Calculated properties

[PBEsol on HSE06 geometries] ordered Hf0.5Zr0.5O2 (No. 7), Al replacing Hf paired with a vacant O site, polar orthorhombic phase, Hf and Zr in alternate (001) planes, charge +2, spin 1/2, on the O site with 2 Hf and 2 Zr at a mean 2.19 Å, about C1 symmetry, nucleus: O with 1 Al at 1.94 Å, 1 Zr at 2.36 Å and 1 Hf at 2.50 Å, with the most spin: a_iso(¹⁷O) = -25.2 MHz, ¹⁷O anisotropic HFCC A_aniso (A∥ = A_iso + 2A_aniso) = -88.4 MHz, quadrupolar coupling constant χ of oxygen-17 = -8.74 MHz, Voronoi atomic spin population ρ = 0.588 electrons
[transition-state theory on ωB97M-V//r2SCAN+rVV10] a-Si3N4 with 4.3 NH2/nm² and 4.3 NH/nm², 2,2,6,6-tetramethyl-3,5-heptanedione (enol) adsorbed, at a gas pressure of 10 Pa, in a 2.33 nm² simulation cell (remark: not checked against measurements; one patch of a glass that a learned potential made; the slab has a lower form): base-10 logarithm of the equilibrium fractional coverage of the intact adsorbate at 250 °C, without reactions = -5.5
[r²SCAN] Y,Gd-codoped polar orthorhombic (Pca2_1) HfO2 with Y on 6.25% and Gd on 6.25% of the cation sites and compensating vacancies on 3.12% of the O sites, fully relaxed, single Hf28Y2Gd2O62 SQS (remark: not checked against measurements): B_VRH = 206 GPa, Hill-averaged shear modulus = 94 GPa
[r²SCAN] indium gallium zinc oxide (ZnInGaO4) (No. 160), B replacing In, ordered structural model, charge-neutral, boron displaced from the lattice site on relaxation, like an interstitial with an adjacent vacancy: on-site force constant of B along the softest direction = 15.9 eV/Å², on-site force constant of B along the intermediate principal axis = 35.9 eV/Å², on-site force constant of B along the stiffest direction = 35.9 eV/Å²
[ωB97M-V//ωB97X-D3(BJ)] electron-impact fragmentation of Rh(OH)3 gas into the positive ion Rh(OH)2⁺ and the negative ion OH⁻ (remark: not checked against measurements; a ground state's spin is unsure): thermochemical reaction threshold ΔE(0 K) = 9.99 eV
[HSE06//r2SCAN+rVV10] initially bare AlN(10-10) after substitution of 3.2 N per nm², each by 3 Br, reaction N(surface) + 3 HBr(g) → 3 Br(surface) + NH3(g), 0.93 nm^2 surface supercell (remark: not checked against measurements; a rebuilt layer, which a real surface needn't reach): average ΔE of reaction over the coverage range from zero to the present coverage = -3.36 eV, average reaction energy from 2.2 per nm² to this coverage = -1.36 eV
[r²SCAN] dimolybdenum nitride (Mo2N) (No. 141), interstitial Ta (Ta_{i}) diffusion: Bader charge of Ta in the lowest-energy configuration = 1.35 e, Ta magnetic moment in the lowest-energy configuration = 0.0 μB, ground-state relaxation volume = 26.0 Å^3, nearest tantalum-nitrogen separation in the lowest-energy state = 2.07 angstrom
[r2SCAN+rVV10] N,N'-diisopropyl-N'',N''-dimethylguanidine adsorbed on bare Cu(111), coverage 0.67 per nm², intact: d_min(N_ads-Cu_surf) = 2.00 angstrom, largest-magnitude change in C-N bond length on adsorption (signed) = 0.057 angstrom
[HSE06-D3(BJ)//r2SCAN+rVV10] Si(111), with one Cl on each top Si atom, etch step (*Si)3SiCl + MeOH(g) → (*Si)3Si(OCH3) + HCl(g) (MeOH replacing Cl), 1.15 nm² cell (remark: r2SCAN+rVV10 missed its lab check on barriers): activation energy Ea with respect to the adsorbed reactant state = 1.76 eV, transition-state energy minus the sum of the isolated reactant energies = 1.58 eV, ΔE‡_rev (adsorbed products → TS) = 1.62 eV, overall energy barrier (largest increase from any state to a subsequent one, including desorption) = 1.76 eV
[r2SCAN-D4//ωB97X-D3(BJ)] the gas-phase dissociation ZrH2Cl2 → ZrHCl2 + H (remark: not checked against measurements): BDE(0 K) = 2.93 eV
[DD-PBE0 on HSE06 geometries] hafnium silicate (HfSiO4) (No. 141), N replacing O, charge +3, spin 1, about C1 symmetry, nucleus: O with 1 Si at 1.63 Å and 2 Hf at 2.10 to 2.26 Å, 2.88 Å from the atom with the most spin (remark: this charge is never the stable one; a lower, rearranged state exists): a_iso(¹⁷O) = -1.76 MHz, ¹⁷O anisotropic HFCC A_aniso (A∥ = A_iso + 2A_aniso) = -1.08 MHz, quadrupolar coupling constant χ of oxygen-17 = -2.86 MHz, Voronoi atomic spin population ρ = 0.009 electrons
[r²SCAN] low quartz (silica), interstitial B, charge state -1 (remark: such values missed their lab check; the frozen core may make Si's shifts 10 to 20% too large): initial-state chemical shift of the silicon 2p binding energy for one atom 2.3 Å from the centre of the defect, referenced to the perfect lattice = -1.91 eV, Si 2p binding energy shift from the defect-free crystal in the initial-state approximation, for one atom 2.4 Å from the defect centre (lower value of 2 site types at this distance) = -1.70 eV, initial-state Si 2p core-level binding energy shift relative to the pristine crystal for an atom 2.4 Å from the defect center (higher value of 2 inequivalent site types at that distance) = -1.02 eV, initial-state chemical shift of the silicon 2p binding energy for one atom 3.5 Å from the centre of the defect, referenced to the perfect lattice = -0.94 eV, initial-state chemical shift of the silicon 2p binding energy for one atom 5.5 Å from the centre of the defect, referenced to the perfect lattice = -1.17 eV
[r²SCAN] Cu3Au-type PdCu3 (remark: not checked against measurements): Drude plasma frequency squared, (ħω_p,D)² = 52.2 eV²
[r2SCAN on HSE06 geometries] disilicon dinitride oxide (Si2N2O) (No. 36), vacant Si site, charge +1, spin 1/2, about C1 symmetry, nucleus: O with 1 Si at 1.64 Å, with the most spin (remark: the state is in doubt; in a test radical the isotropic part was over 25% off the all-electron value): a_iso(¹⁷O) = -78.0 MHz, ¹⁷O anisotropic HFCC A_aniso (A∥ = A_iso + 2A_aniso) = -111 MHz
[CCSD(T)//ωB97X-D3(BJ)] the gas-phase dissociative ionization e⁻ + MoClBr3 → MoClBr2⁺ + Br + 2 e⁻ (remark: not checked against measurements; some of this molecule's thresholds have a large triples correction): thermochemical reaction threshold ΔE(0 K) = 11.53 eV
[B2GP-PLYP-D3(BJ)//ωB97X-D3(BJ)] dissociative electron ionisation of an isolated MgS molecule (products: Mg, S⁺, 2 e⁻) (remark: not checked against measurements): thermochemical reaction threshold ΔE(0 K) = 12.34 eV